a-SiO<sub>2</sub> with a surface OH coverage of 4.1 per nm², reaction O-[C3H9Si]* + HfCp2Me2 → O-Hf(C5H5)2Me* + [C3H9Si]Me (HfCp2Me2 = bis(cyclopentadienyl)dimethylhafnium) at a full inhibitor layer of (dimethylamino)trimethylsilane (bound by SiMe3(NMe2) + H* → SiC3H9* + C2H7N; 2.8 per nm²), less one molecule per cell,, 1.45 nm² cell
functional: r²SCAN+rVV10
remark: an unconfirmed saddle; one patch of a glass that a learned potential made; the slab has a lower form
Bader net atomic charge of the reacting O at the saddle point: -1.63 e
Bader net atomic charge of the reacting Si at the saddle point: 2.94 e
Bader net atomic charge of the reacting Hf at the saddle point: 2.16 e
Bader net atomic charge of the reacting C at the saddle point: -0.69 e